Relaxed structures from a DFT study of Ga on P's site at the In core of the 30° Shockley partial in InP (F-43m)

They can include metastable forms and reference structures, such as a clean host or a free molecule. Learned potentials proposed many of the starting structures, and made any amorphous part.

The defect in the dipole's cell (GaIn288P287, charge -2), relaxed in r2SCAN:
576
Lattice="22.3452 -20.4671 0.9988 21.172 20.4671 -0.9253 0 0 16.707" pbc="T T T"
P 13.004 9.782 -0.404
In 27.546 7.22 -0.258
P 27.509 9.779 -0.257
In 15.424 10.645 -0.273
In 29.905 10.64 -0.34
P 17.892 6.388 -0.228
P 25.139 6.373 -0.199
In 20.311 7.23 -0.193
P 20.281 9.784 -0.206
In 22.693 10.631 -0.203
P 15.459 13.199 -0.247
P 22.698 13.188 -0.16
In 25.1 14.038 -0.196
In 17.875 14.051 -0.168
P 17.973 16.607 -0.07
P 25.134 16.594 -0.111
In 20.386 17.468 -0.051
In 15.859 0.44 0.032
P 13.521 -0.481 0.139
In 28.009 -2.992 0.218
Ga 33.013 -3.702 0.299
In 13.547 -3.036 0.293
In 11.174 -6.57 0.486
In 32.961 -6.254 0.478
P 11.225 -4.053 0.496
P 8.735 -7.283 0.622
In 6.348 -3.003 0.741
In 35.379 -2.928 0.896
P 6.395 -0.44 0.875
In 4.06 0.472 0.997
P 42.966 -0.439 1.106
In 40.563 0.418 1.174
P 4.407 3.005 1.247
P 35.683 -0.373 1.334
In 6.858 3.839 1.305
P 6.921 6.39 1.418
In 35.925 3.871 1.523
P 9.976 -0.638 1.633
P 35.967 6.432 1.561
In 9.36 7.217 1.616
P 11.892 2.921 1.716
P 33.521 3.115 1.691
In 31.144 7.282 1.703
P 31.127 9.832 1.732
In 11.807 10.672 1.681
In 14.303 3.826 1.842
P 14.245 6.377 1.763
P 28.756 6.392 1.824
P 16.651 9.788 1.824
In 26.307 10.629 1.838
In 28.827 3.826 1.881
P 21.522 6.377 1.901
In 16.666 7.234 1.851
In 23.934 7.223 1.889
P 23.901 9.781 1.882
In 19.067 10.639 1.881
P 19.09 13.195 1.922
P 26.303 13.186 1.876
In 21.5 14.048 1.938
P 31.238 -0.433 1.982
P 19.181 2.974 1.95
P 26.425 2.967 1.951
In 21.597 3.821 1.963
P 21.574 16.605 2.034
In 23.978 17.472 2.004
P 24.173 -0.442 2.102
In 12.245 0.413 2.142
In 19.346 0.425 2.129
In 26.584 0.405 2.058
P 16.944 -0.43 2.182
P 19.528 -17.483 2.304
In 21.93 -16.62 2.254
P 22.004 -14.061 2.337
In 24.418 -13.208 2.341
In 21.995 -6.393 2.335
P 21.92 -3.838 2.257
In 17.099 -2.983 2.296
In 24.34 -2.996 2.26
In 31.666 -2.994 2.321
In 33.512 0.625 2.304
In 17.195 -13.197 2.4
P 24.442 -10.651 2.37
P 17.199 -10.64 2.428
In 19.608 -9.796 2.375
In 26.866 -9.798 2.409
P 19.581 -7.239 2.356
P 26.857 -7.244 2.379
In 14.75 -6.407 2.448
In 29.292 -6.371 2.427
P 14.705 -3.849 2.407
P 29.187 -3.819 2.37
In 9.963 -3.102 2.478
P 31.731 -10.686 2.555
In 12.372 -9.823 2.568
P 12.354 -7.27 2.61
P 34.171 -7.254 2.602
In 7.53 -6.435 2.718
In 36.579 -6.384 2.832
P 7.561 -3.883 2.779
In 7.825 0.434 2.805
P 36.703 -3.829 2.943
In 39.118 -3.013 3.043
P 2.979 -0.436 3.106
In 0.586 0.437 3.166
P 39.389 -0.457 3.256
In 37 0.4 3.378
P 8.136 2.932 3.377
P 37.107 2.984 3.59
In 10.593 3.731 3.744
P 10.586 6.309 3.727
In 34.77 7.262 3.666
In 32.376 3.975 3.801
P 32.342 6.511 3.795
In 13.008 7.206 3.841
P 13.017 9.765 3.785
In 29.922 10.656 3.831
P 17.886 6.374 3.949
In 27.552 7.239 3.912
P 27.52 9.797 3.916
In 15.431 10.643 3.907
P 15.459 13.201 3.932
P 15.526 2.966 3.967
P 30.02 2.993 3.969
In 17.952 3.819 4.023
In 25.219 3.819 4.029
P 25.148 6.38 3.974
In 20.305 7.225 3.984
P 20.285 9.782 3.969
In 22.697 10.635 3.973
P 22.715 13.195 4.014
In 17.877 14.043 4.017
In 25.121 14.055 3.979
In 30.119 0.405 4.089
P 22.812 2.97 4.058
P 17.971 16.599 4.133
P 25.195 16.617 4.063
In 20.378 17.464 4.138
P 20.578 -0.439 4.202
P 27.724 -0.445 4.194
In 15.659 0.424 4.232
In 22.976 0.416 4.18
P 23.132 -17.471 4.34
In 25.55 -16.606 4.342
In 20.716 -2.991 4.34
In 18.322 -16.622 4.405
P 25.631 -14.05 4.433
In 20.797 -13.206 4.432
P 23.204 -7.241 4.433
In 18.376 -6.398 4.447
P 18.313 -3.844 4.376
P 25.529 -3.844 4.384
In 27.954 -2.996 4.414
P 13.219 -0.436 4.368
P 18.391 -14.058 4.477
In 28.056 -13.196 4.497
P 20.811 -10.646 4.463
P 28.096 -10.638 4.51
In 15.998 -9.803 4.527
In 23.227 -9.797 4.454
P 15.972 -7.25 4.519
In 25.63 -6.397 4.452
In 13.474 -2.987 4.474
P 13.599 -10.658 4.624
In 30.529 -9.772 4.616
P 30.543 -7.205 4.551
In 32.98 -6.295 4.645
P 33.001 -3.723 4.57
In 11.112 -6.361 4.672
P 11.057 -3.768 4.688
P 8.731 -7.256 4.797
In 6.435 -2.995 4.909
In 35.458 -2.988 5.029
P 6.741 -0.436 4.999
In 4.295 0.433 5.139
In 33.595 0.635 5.106
P 42.896 -0.441 5.302
In 40.501 0.425 5.383
P 4.447 2.987 5.413
P 35.847 -0.475 5.493
In 6.884 3.827 5.462
P 6.935 6.387 5.581
In 35.945 3.895 5.689
P 35.972 6.448 5.748
In 9.368 7.221 5.782
In 11.805 10.681 5.84
P 11.841 2.885 5.924
P 33.562 3.094 5.858
In 31.136 7.294 5.899
P 31.124 9.841 5.912
In 14.277 3.79 6.034
In 28.805 3.845 6.03
P 14.236 6.349 5.95
P 28.747 6.407 6.001
In 16.659 7.218 6.027
P 16.653 9.775 6.001
In 26.306 10.625 6.012
P 19.188 2.973 6.122
P 26.409 2.976 6.128
In 21.6 3.821 6.137
P 21.524 6.376 6.074
In 23.936 7.221 6.061
P 23.901 9.778 6.056
In 19.071 10.628 6.058
P 19.099 13.184 6.097
P 26.298 13.18 6.057
In 21.509 14.045 6.11
P 31.462 -0.382 6.164
P 21.588 16.603 6.204
In 23.99 17.482 6.163
P 16.965 -0.442 6.276
P 24.139 -0.442 6.298
In 19.36 0.424 6.261
In 26.535 0.417 6.263
In 21.923 -16.614 6.435
P 21.905 -3.839 6.45
In 17.097 -2.993 6.45
P 19.518 -17.479 6.484
P 22.003 -14.055 6.515
In 24.416 -13.193 6.519
P 24.449 -10.636 6.545
P 19.577 -7.238 6.542
In 21.992 -6.394 6.518
P 14.704 -3.86 6.533
P 29.256 -3.804 6.519
In 24.319 -2.994 6.454
In 17.203 -13.193 6.579
P 17.2 -10.636 6.614
In 19.609 -9.794 6.557
In 26.875 -9.785 6.59
P 26.87 -7.227 6.555
In 14.755 -6.415 6.605
In 29.304 -6.364 6.619
In 31.699 -2.913 6.568
In 12.103 0.404 6.565
P 31.732 -10.677 6.729
In 12.371 -9.829 6.704
P 12.356 -7.278 6.699
P 34.167 -7.222 6.78
In 7.526 -6.45 6.906
In 9.928 -3.1 6.917
In 36.597 -6.399 7.022
P 7.531 -3.902 6.998
P 36.658 -3.843 7.147
In 39.089 -2.998 7.217
P 3.013 -0.423 7.195
In 7.684 0.454 7.232
In 0.613 0.438 7.287
P 39.313 -0.441 7.47
In 36.909 0.441 7.614
P 8.092 2.971 7.578
P 9.932 -0.628 7.744
P 37.097 3.004 7.769
In 34.754 7.278 7.846
In 10.563 3.753 7.939
In 32.362 3.894 7.946
P 10.577 6.328 7.905
P 32.346 6.455 7.96
In 13.001 7.22 8.011
P 13.01 9.787 7.95
In 29.905 10.642 8.012
P 15.559 2.964 8.139
P 29.99 3.005 8.12
P 17.897 6.384 8.125
In 27.539 7.231 8.095
P 20.288 9.78 8.147
P 27.506 9.788 8.097
In 15.437 10.635 8.082
P 15.47 13.193 8.112
In 30.181 0.449 8.192
P 22.802 2.97 8.24
In 17.97 3.834 8.195
In 25.21 3.821 8.212
P 25.135 6.379 8.155
In 20.315 7.226 8.16
In 22.698 10.628 8.15
P 22.704 13.184 8.192
In 17.89 14.044 8.187
In 25.105 14.038 8.156
P 25.143 16.593 8.241
P 27.778 -0.431 8.333
P 17.973 16.601 8.287
In 20.39 17.469 8.304
P 20.523 -0.433 8.388
In 15.861 0.435 8.384
In 22.93 0.415 8.369
P 23.142 -17.471 8.507
In 25.562 -16.607 8.501
P 25.569 -3.833 8.545
In 20.685 -2.986 8.521
P 13.522 -0.483 8.492
In 18.325 -16.625 8.589
P 25.635 -14.051 8.599
In 20.797 -13.206 8.611
P 20.819 -10.647 8.64
In 23.234 -9.794 8.634
P 23.216 -7.238 8.609
In 18.359 -6.393 8.627
In 25.64 -6.389 8.632
P 18.28 -3.837 8.557
In 13.547 -3.037 8.646
In 28 -2.98 8.579
P 18.391 -14.061 8.657
In 28.064 -13.209 8.665
P 28.096 -10.647 8.687
In 15.98 -9.799 8.706
P 15.95 -7.24 8.701
P 30.532 -7.217 8.739
P 32.979 -3.74 8.722
P 13.569 -10.629 8.803
In 30.526 -9.786 8.801
In 11.174 -6.569 8.839
In 32.962 -6.315 8.84
P 11.225 -4.053 8.848
P 8.735 -7.281 8.975
In 6.355 -3.002 9.093
In 35.415 -2.939 9.223
P 6.398 -0.439 9.228
In 4.064 0.475 9.352
P 42.963 -0.438 9.461
In 40.56 0.418 9.533
P 35.619 -0.4 9.649
P 4.411 3.009 9.601
In 6.862 3.843 9.658
P 6.924 6.396 9.773
In 35.92 3.875 9.879
P 35.964 6.433 9.915
P 9.977 -0.638 9.986
P 33.514 3.122 10.039
In 9.364 7.219 9.969
In 11.803 10.682 10.021
P 11.893 2.919 10.069
P 14.252 6.368 10.109
In 31.141 7.283 10.054
P 31.125 9.833 10.085
In 14.307 3.818 10.192
In 28.815 3.838 10.224
P 28.751 6.4 10.173
In 16.671 7.228 10.203
In 23.933 7.224 10.246
P 16.659 9.782 10.178
P 23.901 9.782 10.238
In 19.075 10.632 10.233
In 26.307 10.632 10.194
P 26.304 13.188 10.232
P 31.252 -0.451 10.315
P 19.18 2.974 10.306
P 26.416 2.973 10.3
In 21.594 3.822 10.32
P 21.521 6.377 10.258
P 19.099 13.188 10.275
In 21.508 14.044 10.29
In 26.564 0.414 10.41
P 21.587 16.602 10.379
In 23.988 17.471 10.352
P 16.943 -0.431 10.537
P 24.159 -0.44 10.451
In 12.246 0.411 10.495
In 19.344 0.426 10.485
In 21.933 -16.619 10.608
P 21.911 -3.839 10.608
In 24.327 -2.993 10.611
P 19.529 -17.485 10.659
P 22.005 -14.06 10.691
In 24.421 -13.205 10.695
P 24.447 -10.648 10.724
In 19.606 -9.797 10.728
P 19.579 -7.241 10.709
P 26.859 -7.24 10.734
In 21.993 -6.393 10.688
P 29.226 -3.828 10.7
In 17.096 -2.984 10.652
In 31.663 -2.954 10.742
In 33.5 0.651 10.7
In 17.194 -13.199 10.754
P 17.198 -10.642 10.781
In 26.871 -9.796 10.769
In 14.749 -6.407 10.802
In 29.29 -6.383 10.816
P 14.702 -3.85 10.762
In 9.964 -3.102 10.832
P 31.73 -10.678 10.914
In 12.37 -9.821 10.923
P 12.352 -7.269 10.964
P 34.163 -7.217 10.962
In 7.532 -6.434 11.072
P 7.563 -3.883 11.133
In 36.597 -6.395 11.191
In 7.827 0.434 11.158
P 36.656 -3.837 11.3
In 39.099 -3.017 11.383
P 2.979 -0.436 11.457
In 0.587 0.437 11.52
P 39.363 -0.462 11.603
In 36.96 0.357 11.732
P 8.136 2.931 11.729
P 37.093 2.952 11.932
In 34.768 7.263 12.02
In 10.593 3.729 12.095
P 10.585 6.306 12.079
P 32.338 6.513 12.147
P 13.018 9.757 12.11
In 32.37 3.978 12.154
In 13.008 7.199 12.177
In 29.922 10.656 12.186
P 15.526 2.966 12.322
P 30.014 2.991 12.295
P 17.886 6.373 12.306
P 25.147 6.38 12.33
In 20.305 7.225 12.341
In 27.551 7.239 12.268
P 20.284 9.782 12.326
P 27.519 9.797 12.272
In 15.43 10.641 12.254
In 22.696 10.635 12.33
P 15.459 13.197 12.288
In 25.121 14.055 12.334
In 30.093 0.409 12.426
P 22.811 2.97 12.413
In 17.952 3.818 12.379
In 25.217 3.82 12.386
P 22.715 13.195 12.37
In 17.877 14.041 12.363
P 25.196 16.617 12.417
P 27.707 -0.453 12.528
In 22.975 0.416 12.537
P 17.98 16.595 12.455
In 20.383 17.463 12.473
P 20.577 -0.439 12.557
In 15.66 0.423 12.588
P 23.133 -17.472 12.693
In 25.551 -16.607 12.696
P 18.311 -3.844 12.731
P 25.534 -3.847 12.713
In 20.715 -2.991 12.695
P 13.219 -0.437 12.722
In 18.309 -16.637 12.756
P 18.384 -14.069 12.83
P 25.63 -14.051 12.787
In 20.79 -13.212 12.785
P 20.808 -10.652 12.815
In 23.224 -9.8 12.808
P 23.202 -7.244 12.784
In 18.376 -6.398 12.801
In 25.627 -6.4 12.814
In 13.473 -2.987 12.83
In 27.962 -3.003 12.764
In 28.055 -13.198 12.854
P 28.095 -10.64 12.869
In 15.997 -9.804 12.881
P 15.971 -7.25 12.872
P 30.539 -7.212 12.923
P 32.97 -3.715 12.865
P 13.597 -10.657 12.977
In 30.527 -9.778 12.988
In 11.111 -6.361 13.027
In 32.969 -6.292 13.038
P 11.057 -3.768 13.044
P 8.73 -7.256 13.152
In 6.436 -2.996 13.263
In 35.434 -2.991 13.422
P 6.742 -0.438 13.352
In 4.294 0.43 13.492
In 33.56 0.638 13.5
P 42.886 -0.443 13.647
In 40.488 0.421 13.735
P 4.445 2.983 13.767
In 6.882 3.821 13.815
P 35.816 -0.474 13.864
P 6.932 6.377 13.935
In 35.945 3.888 14.035
P 35.972 6.443 14.096
In 9.364 7.214 14.136
P 33.557 3.104 14.212
In 11.81 10.662 14.172
P 11.84 2.885 14.277
P 14.23 6.353 14.298
P 28.75 6.398 14.35
In 31.136 7.293 14.255
P 31.124 9.84 14.266
In 14.274 3.794 14.385
In 28.812 3.834 14.378
P 21.524 6.376 14.431
In 16.654 7.222 14.38
In 23.936 7.22 14.419
P 16.645 9.779 14.354
P 23.899 9.778 14.413
In 19.063 10.632 14.411
In 26.306 10.623 14.369
P 26.297 13.178 14.414
P 31.405 -0.365 14.471
P 19.188 2.974 14.479
P 26.414 2.968 14.477
In 21.602 3.82 14.495
P 19.092 13.189 14.45
In 21.502 14.047 14.462
In 23.985 17.48 14.515
P 16.966 -0.44 14.633
P 24.144 -0.446 14.648
In 19.362 0.424 14.619
In 26.544 0.408 14.619
P 21.582 16.605 14.55
P 19.513 -17.483 14.833
In 21.918 -16.617 14.785
P 21.915 -3.84 14.797
P 29.236 -3.801 14.841
In 17.099 -2.992 14.806
In 24.333 -2.999 14.799
P 21.997 -14.059 14.867
In 17.201 -13.194 14.931
In 24.411 -13.197 14.872
P 24.442 -10.642 14.898
In 19.608 -9.795 14.91
In 26.868 -9.789 14.948
P 19.578 -7.239 14.895
P 26.866 -7.233 14.908
In 21.992 -6.395 14.871
P 14.706 -3.859 14.888
In 12.102 0.405 14.918
P 17.2 -10.637 14.966
In 14.755 -6.415 14.959
In 29.302 -6.358 15.001
In 31.696 -2.887 14.951
P 31.731 -10.691 15.088
In 12.372 -9.829 15.058
P 12.357 -7.278 15.053
P 34.166 -7.268 15.126
In 7.524 -6.451 15.261
In 9.926 -3.1 15.273
In 36.573 -6.385 15.369
P 7.529 -3.903 15.354
P 36.691 -3.839 15.498
In 39.099 -3.01 15.543
P 3.009 -0.425 15.546
In 0.607 0.433 15.636
In 7.682 0.451 15.586
P 39.314 -0.448 15.82
P 8.09 2.968 15.933
In 36.913 0.444 15.982
P 9.931 -0.628 16.097
P 37.101 3.01 16.114
In 34.758 7.275 16.199
In 10.561 3.752 16.293
In 32.363 3.895 16.31
P 10.575 6.324 16.259
P 32.349 6.456 16.315
In 12.999 7.222 16.364
P 15.555 2.971 16.494
P 29.991 3.009 16.473
In 17.968 3.838 16.549
In 30.194 0.451 16.557
P 22.809 2.966 16.594
In 25.22 3.814 16.566
P 20.532 -0.434 16.742
P 27.786 -0.437 16.685
In 22.942 0.41 16.724
P 23.135 -17.478 16.858
In 18.325 -16.621 16.939
In 25.554 -16.618 16.854
P 18.289 -3.835 16.91
P 25.568 -3.835 16.896
In 20.698 -2.987 16.873
P 18.392 -14.058 17.009
P 25.623 -14.065 16.952
In 20.797 -13.205 16.965
In 28.05 -13.228 17.018
P 28.076 -10.675 17.039
P 20.817 -10.647 16.993
In 23.231 -9.795 16.987
P 23.213 -7.24 16.962
In 18.361 -6.393 16.98
In 25.638 -6.391 16.985
In 15.982 -9.798 17.059
P 30.531 -7.259 17.088
P 15.952 -7.24 17.054
P 13.572 -10.631 17.155
In 30.5 -9.8 17.152
